First-principles data

Within PBEsol, the Cs-Pt-Bi compound Cs₂PtBi₂ in Cmcm (at the lattice parameters of Cs₂PtSb₂) (remark: doubtful: the gap is so narrow that the bands may be inverted) is found to have an average electron effective mass of 0.15 m_e.

the Co-Pt-In compound CoPt₂In₃ in P3̄m1 was studied in r²SCAN (remark: doubtful: the cell is unstable against strain in DFT), where its elastic tensor component C44 equals 21.48 GPa, its Poisson's ratio from the Hill-averaged bulk and shear moduli equals 0.407, its speed of sound (longitudinal, polycrystalline) equals 3.574 km s⁻¹, its transverse wave speed c_T in a polycrystalline solid equals 1.413 km s⁻¹ and its θ_D from elastic constants equals 184.1 K.

Within r²SCAN, the Ni-In-Bi compound Ni₂InBi in P4mm (remark: without LO-TO splitting) is found to have a highest optical phonon frequency at Γ of 208 1/cm.

Within PBEsol, the W-Al compound WAl₅ in R32 (+1% (101̄0) biaxial strain) is found to have a volume of 15.4 Å^3/atom.